First-principles data

rev-vdW-DF2 run on dissociation step *Ti(C6H6)(NH2) → *Ti(NH2) + *C6H6 on the (100) facet of TiN terminated by both N and Ti finished: TS Ti···C distance (bond cleavage) = 3.14 Å, magnitude of the imaginary frequency at the transition state in the rigid-slab approximation = 55 cm-1, Bader charge on the adsorbate in the transition state (net) = 0.15 e, ΔZPE‡ (forward) = 0.00 eV
RPBE run on hcp Ru, Pd–vacancy pair (v_{Ru}–Pd_{Ru}), in the most stable geometry along its diffusion pathway (remark: a rival form or path lies close; the same calculation in PBEsol missed its lab check) finished: relaxation volume ΔV_rel = -2.6 Å^3
r2SCAN+rVV10 run on freestanding (110)-oriented tetragonal HfO2 (P42/nmc) thin film with a thickness of 8 cation layers, indices for (a, b, c) = (3.6, 3.6, 5.2) Å, 2 H2O(ads) per 26 Å² on each side (remark: not checked against measurements; it may have no barrier to the lower form; only metastable) finished: average bond length in cation layer 1 from the surface (averaged over both surfaces) = 2.184 Å, average bond length in cation layer 2 from the surface (averaged over both surfaces) = 2.121 Å, average bond length in cation layer 3 from the surface (averaged over both surfaces) = 2.150 Å, average bond length in cation layer 4 from the surface (averaged over both surfaces) = 2.142 Å
LDA on r2SCAN+rVV10 geometries run on substrate-free HfO2 film with a thickness of 6 cation layers, cut parallel to the (001) plane of the polar Pca21 crystal, c as the polar axis, (1×2) cell, adsorbates: 2 OH⁻ (positive face) and 2 H⁺ (negative face), defects per 52 Å² cell: 1 Mg_Hf and 1 V_O, dopant site: outermost cation layer at the negative polar face (remark: not checked against measurements; sensitive to the arrangement of H) finished: doping-induced change in the vacuum level difference (positive polar surface minus negative polar surface) = -0.08 eV
transition-state theory on r2SCAN+rVV10 run on a single Pt adatom on Al(111) (remark: this method missed its lab check on barriers; the prefactor is assumed, and may be tenfold off) finished: exchange rate per path with a surface atom at 25 °C = 1400 s⁻¹, exchange rate per path with a surface atom at 100 °C = 100000 s⁻¹, exchange rate per path with a surface atom at 250 °C = 1.3e+07 s⁻¹, exchange rate per path with a surface atom at 400 °C = 2e+08 s⁻¹
LAK + Boltzmann transport with a constant relaxation time run on NaMo6Se8 [R-3], r2SCAN structure (remark: the same calculation in r2SCAN missed its lab check on Hall coefficients for a constant mean free path) finished: ordinary RH at 295 K (H ∥ a, low-field limit, negative if electron-like) = 16.8 ×10⁻¹⁰ m³/C, 295 K low-field ordinary Hall coefficient (B along c, electrons negative, holes positive) = 13.9 ×10⁻¹⁰ m³/C, ordinary RH at 295 K (low-field limit, directional average, negative if electron-like) = 15.8 ×10⁻¹⁰ m³/C
r2SCAN+rVV10 run on rutile modification of TiO2, coherently strained (001) film, biaxial ε∥ = +1%, I212121 symmetry (remark: not checked against measurements; its symmetry isn't settled) finished: O weight at the valence band maximum (VBM) = 0.96, titanium character of the conduction-band-edge states = 0.96
r2SCAN+rVV10 run on wurtzite-type AlN with zinc substituted on 8.33% and titanium on 8.33% of the cation sites, (0001) film, -1% epitaxial strain, one Al40Zn4Ti4N48 SQS supercell, single-domain state finished: e33^clamped-ion = -0.61 C/m², ion-relaxation contribution to e33 = 2.12 C/m², clamped-ion elastic stiffness constant c33 = 466 GPa
LAK on r2SCAN geometries run on In-Ga-Zn oxide (amorphous, 1:3:2 metal atomic ratio), O atom (bonded to 1 In, 1 Ga and 1 Zn; 2.70 Å from the defect) at an O vacancy holding one H (charge +1; as H on metal; the missing O was bonded to 2 Ga and 1 Zn; nearest metals Ga at 2.0 Å, Ga at 2.0 Å, Zn at 2.9 Å, Ga at 3.2 Å and Ga at 3.3 Å) (remark: such values missed their lab check; a learned potential made the glass) finished: ¹⁷O NMR quadrupolar coupling parameter C_Q = 4.73 MHz
transition-state theory on optB88-vdW//r2SCAN+rVV10 run on Cu2O(100) with 5.6 bridging OH per nm² (a model of copper's native oxide), reaction Ru(PhEt)(Et-chd) → Ru(PhEt)* + Et-chd (Ru(PhEt)(Et-chd) = (1-ethyl-1,4-cyclohexadiene)(ethylbenzene)ruthenium), 1.43 nm² cell, gas at 10 Pa (remark: r2SCAN+rVV10 missed its lab check on sticking probabilities; a higher saddle may lie on the way; a lower path may exist; crowded by its periodic images; with estimated vibrations) finished: Arrhenius activation energy of the reaction from the adsorbed state at 250 °C = 2.34 eV, log10[k(250 °C)/s⁻¹] for the adsorbed precursor state reacting = -10.4
optB88-vdW//rev-vdW-DF2 run on reaction of adsorbed MoCl5 with adsorbed Si to form adsorbed MoCl4 and adsorbed SiCl on the Si-terminated (110) facet of Mo5Si3 (remark: this method puts whole depositions too far uphill; a bond is so stretched that an adsorbate may be little more than its pieces) finished: reaction energy for separately adsorbed reactants and products = -1.07 eV
rev-vdW-DF2//r2SCAN+rVV10 run on α-cristobalite SiO2(101) with 4.9 Q3 silanols (single Si-OH) per nm², reaction O-SiMe3* + AlCl3 → O-AlCl2* + SiMe3Cl (inhibitor's displacement; following O-H* + SiMe3(NMe2) → O-SiMe3* + HNMe2; the grafted Si is bonded to one O of the surface), surface supercell of 1.63 nm² (remark: not checked against measurements; other bonds change too) finished: ΔE_rxn from the separated reactants to the separated products = -0.76 eV, reaction energy ΔE, separated reactants → adsorbed products (before desorption) = -1.31 eV, E_des (product) = 0.56 eV
RPBE on rescaled r2SCAN geometries run on Ta [Im-3m], H trapped at a vacancy, H next to 5 Ta finished: binding energy of interstitial hydrogen to the vacancy excluding ZPE (positive for attraction) = 0.28 eV, vacancy trap binding energy for the hydrogen interstitial (attraction positive, r2SCAN ZPVE included) = 0.37 eV
r2SCAN+rVV10 run on individual Nb atom on a free-standing 1H-WSe2 membrane with a single-atom W vacancy (remark: this method missed its lab check) finished: E_bind at the most favourable binding site, free-atom reference, positive when bound = 13.21 eV, energy at the top of the pass-through barrier, relative to the atom far from the sheet = -5.36 eV, most favourable site energy per Nb atom relative to bulk Nb = -6.44 eV, E_f of the penetration transition state (μ_Nb = bulk Nb) = 1.40 eV, relative energy of the deepest site (zero: adatom on pristine sheet) = -11.51 eV, energy at the top of the pass-through path measured from the adatom state on the pristine monolayer = -3.67 eV
r2SCAN meta-GGA run on In-Ga-Zn oxide (amorphous, 1:2:1 metal atomic ratio), O atom (bonded to 1 In and 2 Ga at 1.83 to 2.16 Å), quenched structure 3, no defects (remark: such values missed their lab check; a learned potential made the glass) finished: ¹⁷O NMR quadrupolar coupling parameter C_Q = 5.31 MHz, EFG tensor asymmetry = 0.45
TASK on r2SCAN+rVV10 geometries run on a shorted capacitor of polar (Pca21) HfO2 (001) between Pd(111) electrodes, 8 cation planes thick, fcc Pd strained to fit the film, abrupt single-domain model, polarization counted from cubic fluorite (remark: the same calculation in r2SCAN+rVV10 missed its lab check; the electrode is strained by up to 5.3%; an electrode reconstructed; includes any change in the interface's bonding) finished: change in electron barrier height on polarisation reversal (pointing away from the electrode minus towards it) = -0.45 eV